First-principles data

With rev-vdW-DF2//r2SCAN+rVV10, we obtain for the reaction Hf(NO3)4 → HfN4O12* (with its ring open) at a full inhibitor layer of butanethiol (bound by BuSH → C4H9S* + ½ H2; 6.1 per nm²) on clean Cu(111) surface (1.48 nm² cell) (remark: not checked against measurements; a higher saddle may lie on the way; a surface atom is drawn up, over an unknown barrier; an unconfirmed saddle) an ETS relative to the separated reactants of 2.06 eV and an activation barrier relative to the adsorbed state of 2.73 eV. Calculations on the reaction Ge-O + H2O → Ge-OH + H-O of one molecule with one Ge-O bond in amorphous phase of GeO2 (lowest found in a search over such bonds) with rev-vdW-DF2 on r2SCAN+rVV10 geometries (remark: barely checked against measurements; a learned potential made the glass; probably about 0.2 eV too low, to judge by coupled cluster on molecules) yield a reaction barrier measured from the free molecule and the empty glass of -0.04 eV. With rev-vdW-DF2//r2SCAN+rVV10, we obtain for the reaction O-[C4H12NSi]* + MoCl5 → O-MoCl4* + [C4H12NSi]Cl at a full inhibitor layer of bis(dimethylamino)dimethylsilane (bound by SiMe2(NMe2)2 + H* → SiC4H12N* + C2H7N; 1.7 per nm²) on a-HfO2 with a surface OH coverage of 6.7 per nm² (1.19 nm² cell) (remark: not checked against measurements; an unconfirmed saddle; one patch of a glass that a learned potential made; other bonds change too) an ETS relative to the separated reactants of -0.01 eV and an activation barrier relative to the adsorbed state of 0.58 eV. Calculations on the reaction O-[C3H9Si]* + HfCp2Me2 → O-Hf(C5H5)2Me* + [C3H9Si]Me (HfCp2Me2 = bis(cyclopentadienyl)dimethylhafnium) at a full inhibitor layer of (dimethylamino)trimethylsilane (bound by SiMe3(NMe2) + H* → SiC3H9* + C2H7N; 2.8 per nm²), less one molecule per cell, on a-SiO2 with a surface OH coverage of 4.1 per nm² (1.45 nm² cell) with optB88-vdW//r2SCAN+rVV10 (remark: not checked against measurements; an unconfirmed saddle; one patch of a glass that a learned potential made; the slab has a lower form) yield an ETS relative to the separated reactants of 1.07 eV and an activation barrier relative to the adsorbed state of 2.11 eV. Calculations on the reaction Mo(CO)6 → Mo(CO)5* + CO at a full inhibitor layer of hexafluoroacetylacetone (enol) (bound by Hhfac + NH2* → C5HO2F6* + NH3; 1.7 per nm²) on a-Si3N4 with 4.3 NH2/nm² and 4.3 NH/nm² (1.16 nm² cell) with optB88-vdW//r2SCAN+rVV10 (remark: not checked against measurements; its edge-sharing tetrahedra may be unusually reactive; one patch of a glass that a learned potential made; the slab has a lower form) yield an ETS relative to the separated reactants of 1.40 eV, an activation barrier relative to the adsorbed state of 2.05 eV, a ΔE‡ shift of the TS level by the inhibitor (inhibited − uninhibited, best site on each) of 0.97 eV, a reaction energy from the separated reactants to the adsorbed products of 1.28 eV and a ΔE, separated reactants → separated products of 0.99 eV. With rev-vdW-DF2//r2SCAN+rVV10, we obtain for the reaction Hf(NEtMe)4 → C12H31HfN4* + H* (by C-H scission; Hf(NEtMe)4 = tetrakis(ethylmethylamido)hafnium) at a full inhibitor layer of trimethoxy(propyl)silane (bound by Si(nPr)(OMe)3 → SiC6H15O3* + ½ H2; 1.9 per nm²) on clean Ru(0001) surface (1.57 nm² cell) (remark: not checked against measurements; an unconfirmed saddle; the inhibitors move aside, over an unknown barrier) an ETS relative to the separated reactants of 0.53 eV, an activation barrier relative to the adsorbed state of 1.29 eV and a ΔE‡ shift of the TS level by the inhibitor (inhibited − uninhibited, best site on each) of 3.24 eV. With r2SCAN+rVV10, we obtain for the reaction HfCl4 → HfCl3* + Cl* at a full inhibitor layer of isopropanol (bound by iPrOH → C3H7O* + ½ H2; 4.0 per nm²), less one molecule per cell, on clean W(110) surface (1.48 nm² cell) (remark: not checked against measurements; an unconfirmed saddle) an ETS relative to the separated reactants of -2.57 eV and a ΔE‡ shift of the TS level by the inhibitor (inhibited − uninhibited, best site on each) of 0.45 eV. With optB88-vdW//r2SCAN+rVV10, we obtain for the reaction [C4H9O3P]H* + MoCl5 → [C4H9O3P]MoCl4* + HCl at a full inhibitor layer of butylphosphonic acid (bound by BuPO3H2 → PC4H10O3* + ½ H2; 5.6 per nm²), less one molecule per cell, on TiN(100) (clean surface) (1.78 nm² cell) (remark: not checked against measurements; an unconfirmed saddle) an ETS relative to the separated reactants of -0.35 eV. With optB88-vdW//r2SCAN+rVV10, we obtain for the reaction O-H* + MoF6 → O-MoF5* + HF at a full inhibitor layer of ethanol (bound by EtOH + OH* → C2H5O* + H2O; 5.4 per nm²), less one molecule per cell, on amorphous Al2O3 with 7.2 OH per nm² (1.11 nm² cell) (remark: not checked against measurements; one patch of a glass that a learned potential made; the slab has a lower form) an ETS relative to the separated reactants of 0.41 eV, an activation barrier relative to the adsorbed state of 1.38 eV, a ΔE‡ shift of the TS level by the inhibitor (inhibited − uninhibited, best site on each) of 1.34 eV, a reaction energy from the separated reactants to the adsorbed products of -0.54 eV and a ΔE, separated reactants → separated products of -0.47 eV. Calculations on the reaction MoCp2H2 → C10H11Mo* + H* (by C-H scission; MoCp2H2 = bis(cyclopentadienyl)dihydridomolybdenum) at a full inhibitor layer of aniline (bound by aniline → C6H6N* + ½ H2; 2.6 per nm²) on clean Mo(110) surface (1.54 nm² cell) with rev-vdW-DF2//r2SCAN+rVV10 (remark: not checked against measurements; from a constrained structure, not a true saddle; the true top may be higher) yield an ETS relative to the separated reactants of 1.69 eV, an activation barrier relative to the adsorbed state of 2.37 eV and a ΔE‡ shift of the TS level by the inhibitor (inhibited − uninhibited, best site on each) of 4.45 eV. With rev-vdW-DF2//r2SCAN+rVV10, we obtain for the reaction O-H* + Hf(NMe2)4 → O-Hf(NMe2)3* + HNMe2 (Hf(NMe2)4 = tetrakis(dimethylamido)hafnium) at a full inhibitor layer of aniline (bound by aniline + OH* → C6H6N* + H2O; 2.7 per nm²), less one molecule per cell, on amorphous TiO2 with 4.1 OH per nm² (1.46 nm² cell) (remark: not checked against measurements; from a constrained structure, not a true saddle; one patch of a glass that a learned potential made) an ETS relative to the separated reactants of -1.35 eV, an activation barrier relative to the adsorbed state of 0.59 eV and a ΔE‡ shift of the TS level by the inhibitor (inhibited − uninhibited, best site on each) of 0.42 eV. Calculations on the reaction Si-C + NH3 → Si-NH2 + H-C of one molecule with one Si-C bond in non-crystalline SiOCN with 11 atom % H (represented by Si40O40N18C10H14) (at one 1.88 Å bond picked as typical, with the attacked Si bonded to 2 O, 1 N and 1 C, and the leaving C to 2 H and 2 Si at angles of 106°, 106° and 129° to the bond) with r2SCAN+rVV10 (remark: barely checked against measurements; the glass is a bond-switching model; probably about 0.2 eV too low, to judge by coupled cluster on molecules) yield a reaction barrier measured from the free molecule and the empty glass of 2.11 eV and a barrier height from the molecule's lowest-energy configuration adjacent to the bond of 2.16 eV.